DFT results

| compound | system | method | remark | log10 of the equilibrium fractional coverage by the intact molecule, ignoring reactions (400 °C) |
|---|---|---|---|---|
| methylated amorphous SiO2 with 2.8 Si-CH3/nm² and 1.4 OH/nm² (model of SiOCH) | MoO2Cl2 adsorbed on a full inhibitor layer of butylphosphonic acid (bound by BuPO3H2 + OH* → PC4H10O3* + H2O; 0.7 per nm²), cell footprint 1.45 nm², gas pressure set to 10 Pa | transition-state theory on r2SCAN+rVV10 | not checked against measurements; one patch of a glass that a learned potential made; the slab may have a lower form; with estimated vibrations | -7.4 |
| bare Mo(110) | MoO2Cl2 adsorbed on a full inhibitor layer of N,N-dimethylaniline (bound by PhNMe2 → C8H10N* + ½ H2; 2.0 per nm²), less one molecule per cell,, 1.54 nm² cell, gas at 10 Pa | transition-state theory on optB88-vdW//r2SCAN+rVV10 | not checked against measurements; with estimated vibrations | 0.0 |